## Al2LuLaO6 (Pmma, #51), Pmma ordered phase, 67% dissimilar pairs
hybrid DFT (HSE06) results
calculated band gap: 5.77 eV